Computed values

Ti4W3Al in #47 was studied in DFT (PBEsol), where its elastic Debye temperature equals 328.9 K.
TiZn2Ge in P4/mmm was studied in hybrid DFT (HSE06), where its elastic Debye temperature equals 418.9 K.
Within DFT (r2SCAN), ScS in #194 is found to have an elastic Debye temperature of 547.4 K.
Within HSE12s, AcLaTl2Se4 in #10 is found to have an elastic Debye temperature of 175.5 K.